First-principles data

compound & symmetry & case & functional & remark & substitution energy [eV] \\
\hline
In6NP3As2 & Pm & Pb substituting for In (site 2 of 6), 1 in 12 & r2SCAN+rVV10 & - & 1.24 \\
MgHOF & Pnma & substitutional phosphorus on the oxygen site, 1-in-8 replacement & DFT-r2SCAN & - & 7.31 \\
ordered CdSe$_{0.75}$Te$_{0.25}$ & Amm2 & substitutional sulfur on the tellurium site, 1-in-4 replacement & DFT-PBEsol & - & -0.64 \\
AlB2-type MgB$_{2}$ & P6/mmm & substitutional gallium on the boron site, 1-in-48 replacement & PET-MAD-S 1.6 (machine-learned potential) & - & 1.82 \\
RuTiBa$_{2}$O$_{6}$ & Cmmm & substitutional potassium on the barium site, 1-in-6 replacement & DFT-PBEsol & doubtful & 3.06 \\
Al & I4/mmm & substitutional lead, 1-in-36 replacement & PET-OMat-S (machine-learned potential) & - & 1.47 \\
Sn$_{3}$AgHf$_{5}$ & P6$_{3}$/mcm & substitutional titanium on the hafnium site (7-fold site), 1-in-20 replacement & DFT-HSE06 & - & 0.22 \\
GaIn$_{6}$As$_{7}$ & Cm & substitutional lead on the indium site (site 6 of 6), 1-in-18 replacement & DFT-HSE06 & doubtful & 1.51 \\
CrGaAl2 & I4/mmm & W substituting for Cr, 1 in 8 & DFT-r2SCAN & - & 0.36 \\
Zn$_{3}$LaMg$_{2}$ & P6/mmm & substitutional mercury on the zinc site, 1-in-18 replacement & DFT-r2SCAN & - & -0.26 \\
TaSi$_{2}$ & P3$_{1}$12 & substitutional sodium on the silicon site, 1-in-18 replacement & DFT-PBEsol & - & 3.37 \\
cinnabar (HgS) & - & substitutional selenium on the mercury site, 1-in-12 replacement & DFT-HSE06 & doubtful: it includes the strain energy of another functional's geometry & 1.48 \\
Ga4Al3N5P2 & Cm & Hg substituting for Ga (site 3 of 4), 1 in 8 & DFT-HSE06 & - & 3.63 \\
Al$_{3}$P$_{2}$As & P2$_{1}$ & substitutional tin on the phosphorus site (site 2 of 2), 1-in-16 replacement & SevenNet-0 (machine-learned potential) & - & 1.99 \\
Pt3Cu2 & P-3m1 & Li substituting for Cu, 1 in 14 & DFT-HSE06 & - & -0.96 \\
V$_{3}$S$_{4}$ & P6$_{3}$/m & substitutional iodine on the sulfur site (4-fold site), 1-in-16 replacement & r2SCAN+SOC & doubtful: it includes the strain energy of another functional's geometry & 1.62 \\